When AlH₃(N(CH₃)₃) adsorbed on the Rh(111) surface is calculated with detailed balance with unit sticking on r2SCAN+rVV10//rev-vdW-DF2 (remark: the same calculation in rev-vdW-DF2 missed its lab check on binding energies; the slab's lower magnetic state isn't used), the log10 of the desorption rate constant in s⁻¹ at 200 °C is -31.7, the log10 of the desorption rate constant in s⁻¹ at 300 °C is -23.3 and the log10 of the desorption rate constant in s⁻¹ at 400 °C is -17.4.